When the reaction Ta-N + H2 → Ta-H + H-N of one molecule with one Ta-N bond in amorphous Ta3N5 (at one 2.01 Å bond picked as typical, with the attacked Ta bonded to 6 N, and the leaving N to 4 Ta at angles of 87°, 94° and 152° to the bond) is calculated with transition-state theory on r²SCAN+rVV10 (remark: not checked against measurements; a learned potential made the glass; the attacked bond doesn't fully break; no tunnelling or back reaction), the log10 of the prefactor in s⁻¹ (including the zero-point term, 25 °C) is 12.8, the log10 of the prefactor in s⁻¹ (including the zero-point term, 400 °C) is 12.4 and the log10 of the prefactor in s⁻¹ (including the zero-point term, 900 °C) is 12.1.

We ran transition-state theory on r²SCAN+rVV10 on the reaction Mg-O + H2 → Mg-H + H-O of one molecule with one Mg-O bond in amorphous MgSiO3 (at one 2.01 Å bond picked for a low transition state, with the attacked Mg bonded to 4 O, and the leaving O to 1 Si and 3 Mg at angles of 88°, 91° and 122° to the bond) (remark: not checked against measurements; a learned potential made the glass; other bonds change too; rough, as the saddle's unstable mode wasn't resolved; a higher saddle may lie on the way; no tunnelling or back reaction) and found that its log10 of the prefactor in s⁻¹ (including the zero-point term, 25 °C) is 12.4, its log10 of the prefactor in s⁻¹ (including the zero-point term, 400 °C) is 12.6 and its log10 of the prefactor in s⁻¹ (including the zero-point term, 900 °C) is 12.6.

We ran transition-state theory on r²SCAN+rVV10 on the reaction Ta-O + HCl → Ta-Cl + H-O of one molecule with one Ta-O bond in amorphous Ta2O5 (at one 2.01 Å bond picked for a low transition state, with the attacked Ta bonded to 5 O, and the leaving O to 3 Ta at angles of 100° and 141° to the bond) (remark: not checked against measurements; a learned potential made the glass; the attacked bond doesn't fully break; no tunnelling or back reaction) and found that its log10 of the prefactor in s⁻¹ (including the zero-point term, 25 °C) is 13.4, its log10 of the prefactor in s⁻¹ (including the zero-point term, 400 °C) is 12.8 and its log10 of the prefactor in s⁻¹ (including the zero-point term, 900 °C) is 12.7.

We ran transition-state theory on r²SCAN+rVV10 on the reaction Si-H + HCl → Si-Cl + H2 of one molecule with one Si-H bond in silicon-rich amorphous SiN:H containing 13 at.% hydrogen (modeled as Si52N56H16) (at one 1.48 Å bond picked for a low transition state, with the attacked Si bonded to 1 H and 3 N, and the leaving H to 1 Si) (remark: not checked against measurements; the glass is a bond-switching model; no tunnelling or back reaction) and found that its log10 of the prefactor in s⁻¹ (including the zero-point term, 25 °C) is 13.0, its log10 of the rate constant in s⁻¹ (once the molecule is beside the bond, 400 °C) is 4.5, its log10 of the rate per bond in s⁻¹ (in equilibrium with the gas at 1 bar, 400 °C) is -0.1, its log10 of the prefactor in s⁻¹ (including the zero-point term, 400 °C) is 12.9, its log10 of the rate constant in s⁻¹ (once the molecule is beside the bond, 900 °C) is 8.1 and its log10 of the rate per bond in s⁻¹ (in equilibrium with the gas at 1 bar, 900 °C) is 2.6.

When the reaction Zn-O + H2O → Zn-OH + H-O of one molecule with one Zn-O bond in amorphous-phase ZnSnO3 (at one 1.98 Å bond picked for a low product, with the attacked Zn bonded to 5 O, and the leaving O to 2 Zn and 2 Sn at angles of 94°, 102° and 108° to the bond) is calculated with transition-state theory on r²SCAN+rVV10 (remark: not checked against measurements; a learned potential made the glass; other bonds change too; includes the molecule's move from another atom, where it may react more easily; the attacked bond doesn't fully break; no tunnelling or back reaction), the log10 of the prefactor in s⁻¹ (including the zero-point term, 25 °C) is 14.9, the log10 of the prefactor in s⁻¹ (including the zero-point term, 400 °C) is 14.0 and the log10 of the prefactor in s⁻¹ (including the zero-point term, 900 °C) is 13.7.

When the reaction Si-F + H2S → Si-SH + HF of one molecule with one Si-F bond in fluorosilicate glass (SiOF) with 7% F (modelled as Si36F8O68) (at one 1.58 Å bond picked as typical, with the attacked Si bonded to F at 1.58, O at 1.60, O at 1.60 and O at 1.62 Å, and the leaving F to 1 Si) is calculated with transition-state theory on r²SCAN+rVV10 (remark: not checked against measurements; the glass is a bond-switching model; no tunnelling or back reaction), the log10 of the prefactor in s⁻¹ (including the zero-point term, 25 °C) is 12.4, the log10 of the rate constant in s⁻¹ (once the molecule is beside the bond, 400 °C) is -4.7, the log10 of the rate per bond in s⁻¹ (in equilibrium with the gas at 1 bar, 400 °C) is -7.8, the log10 of the prefactor in s⁻¹ (including the zero-point term, 400 °C) is 11.7, the log10 of the rate constant in s⁻¹ (once the molecule is beside the bond, 900 °C) is 2.0 and the log10 of the rate per bond in s⁻¹ (in equilibrium with the gas at 1 bar, 900 °C) is -2.1.

When the reaction Si-C + HCl → Si-Cl + H-C of one molecule with one Si-C bond in non-crystalline SiC hydrogenated to 42 at.% H (cell formula Si40C44H60) (at one 1.88 Å bond picked as typical, with the attacked Si bonded to 4 C, and the leaving C to 2 H and 2 Si at angles of 107°, 108° and 111° to the bond) is calculated with transition-state theory on r²SCAN+rVV10 (remark: not checked against measurements; the glass is a bond-switching model; no tunnelling or back reaction), the log10 of the prefactor in s⁻¹ (including the zero-point term, 900 °C) is 11.9.

When the reaction Zn-O + NH3 → Zn-NH2 + H-O of one molecule with one Zn-O bond in amorphous-phase InGaZnO4 (at one 1.97 Å bond picked as typical, with the attacked Zn bonded to 5 O, and the leaving O to 1 Ga, 1 Zn and 1 In at angles of 99° and 126° to the bond) is calculated with transition-state theory on r²SCAN+rVV10 (remark: not checked against measurements; a learned potential made the glass; other bonds change too; includes the molecule's move from another atom, where it may react more easily; the attacked bond doesn't fully break; no tunnelling or back reaction), the log10 of the prefactor in s⁻¹ (including the zero-point term, 25 °C) is 14.3, the log10 of the prefactor in s⁻¹ (including the zero-point term, 400 °C) is 13.7 and the log10 of the prefactor in s⁻¹ (including the zero-point term, 900 °C) is 13.5.

We ran transition-state theory on r²SCAN+rVV10 on the reaction Zr-O + NH3 → Zr-NH2 + H-O of one molecule with one Zr-O bond in amorphous-phase ZrSiO4 (at one 1.93 Å bond picked for a low transition state and for a low product, with the attacked Zr bonded to 7 O, and the leaving O to 2 Zr at an angle of 116° to the bond) (remark: not checked against measurements; a learned potential made the glass; other bonds change too; the attacked bond doesn't fully break; no tunnelling or back reaction) and found that its log10 of the prefactor in s⁻¹ (including the zero-point term, 25 °C) is 15.1, its log10 of the prefactor in s⁻¹ (including the zero-point term, 400 °C) is 13.8 and its log10 of the prefactor in s⁻¹ (including the zero-point term, 900 °C) is 13.4.

We ran transition-state theory on r²SCAN+rVV10 on the reaction Na-O + H2 → Na-H + H-O of one molecule with one Na-O bond in amorphous-phase Na2Si2O5 (at one 2.34 Å bond picked for a low transition state and for a low product, with the attacked Na bonded to 4 O, and the leaving O to 1 Si and 3 Na at angles of 101°, 104° and 135° to the bond) (remark: not checked against measurements; a learned potential made the glass; other bonds change too; the attacked bond doesn't fully break; no tunnelling or back reaction) and found that its log10 of the prefactor in s⁻¹ (including the zero-point term, 25 °C) is 11.5, its log10 of the prefactor in s⁻¹ (including the zero-point term, 400 °C) is 11.7 and its log10 of the prefactor in s⁻¹ (including the zero-point term, 900 °C) is 11.7.

When the reaction Ge-O + NH3 → Ge-NH2 + H-O of one molecule with one Ge-O bond in amorphous-phase GeO2 (at one 1.77 Å bond picked for a low transition state, with the attacked Ge bonded to 4 O, and the leaving O to 2 Ge at an angle of 114° to the bond) is calculated with transition-state theory on r²SCAN+rVV10 (remark: not checked against measurements; a learned potential made the glass; no tunnelling or back reaction), the log10 of the prefactor in s⁻¹ (including the zero-point term, 25 °C) is 14.0, the log10 of the rate constant in s⁻¹ (once the molecule is beside the bond, 400 °C) is 8.8, the log10 of the rate per bond in s⁻¹ (in equilibrium with the gas at 1 bar, 400 °C) is 4.9, the log10 of the prefactor in s⁻¹ (including the zero-point term, 400 °C) is 13.4, the log10 of the rate constant in s⁻¹ (once the molecule is beside the bond, 900 °C) is 10.6 and the log10 of the rate per bond in s⁻¹ (in equilibrium with the gas at 1 bar, 900 °C) is 4.8.

When the reaction Se-Se + H2 → Se-H + H-Se of one molecule with one Se-Se bond in amorphous-phase GeSe2 (at one 2.41 Å bond picked for a low transition state, with the attacked Se bonded to 1 Ge and 1 Se, and the leaving Se to 1 Se and 1 Ge at an angle of 96° to the bond) is calculated with transition-state theory on r²SCAN+rVV10 (remark: not checked against measurements; a learned potential made the glass; no tunnelling or back reaction), the log10 of the prefactor in s⁻¹ (including the zero-point term, 900 °C) is 11.0.

When the reaction Si-O + NH3 → Si-NH2 + H-O of one molecule with one Si-O bond in amorphous Zn2SiO4 (at one 1.61 Å bond picked as typical, with the attacked Si bonded to 4 O, and the leaving O to 1 Si and 2 Zn at angles of 108° and 143° to the bond) is calculated with transition-state theory on r²SCAN+rVV10 (remark: not checked against measurements; a learned potential made the glass; other bonds change too; includes the molecule's move from another atom, where it may react more easily; the attacked bond doesn't fully break; no tunnelling or back reaction), the log10 of the prefactor in s⁻¹ (including the zero-point term, 25 °C) is 14.5, the log10 of the prefactor in s⁻¹ (including the zero-point term, 400 °C) is 13.7 and the log10 of the prefactor in s⁻¹ (including the zero-point term, 900 °C) is 13.5.

When the reaction Si-OH + CH3OH → Si-OCH3 + H2O of one molecule with one Si-OH bond in amorphous SiO2 with one OH group to six Si (modelled as Si36O75H6) (at one 1.61 Å bond picked as typical, with the attacked Si bonded to 4 O, and the leaving O to 1 H and 1 Si at an angle of 122° to the bond) is calculated with transition-state theory on r²SCAN+rVV10 (remark: not checked against measurements; the glass is a bond-switching model; the highest of 2 saddles; no tunnelling or back reaction), the log10 of the prefactor in s⁻¹ (including the zero-point term, 900 °C) is 12.1.

We ran transition-state theory on r²SCAN+rVV10 on the reaction Si-Si + HCl → Si-Cl + H-Si of one molecule with one Si-Si bond in non-crystalline SiOₓ of composition x = 1.5 (Si44O66 cell) (at one 2.38 Å bond picked for a low transition state, with the attacked Si bonded to 3 O and 1 Si, and the leaving Si to 2 O and 2 Si at angles of 108°, 108° and 115° to the bond) (remark: not checked against measurements; the glass is a bond-switching model; other bonds change too; the highest of 2 saddles; no tunnelling or back reaction) and found that its log10 of the prefactor in s⁻¹ (including the zero-point term, 900 °C) is 12.6.

When the reaction Si-O + H2 → Si-H + H-O of one molecule with one Si-O bond in BSG (Si30B8O72, B:Si = 4:15) (at one 1.62 Å bond picked as typical, with the attacked Si bonded to 4 O, and the leaving O to 2 Si at an angle of 136° to the bond) is calculated with transition-state theory on r²SCAN+rVV10 (remark: not checked against measurements; the glass is a bond-switching model; no tunnelling or back reaction), the log10 of the prefactor in s⁻¹ (including the zero-point term, 900 °C) is 11.3.